O vacancy near the interface of SiO2 on Si0.75Ge0.25(001) at the in-plane lattice constant of Si, 5.7 Å into the amorphous SiO2 from interface 1, total charge 0, reaction: Si-Si + H2O → Si-OH + H-Si by r²SCAN (remark: one path at one site in one model; not checked against measurements) => forward barrier 1.41 eV, reverse barrier 3.16 eV, reaction energy (final less initial state) -1.75 eV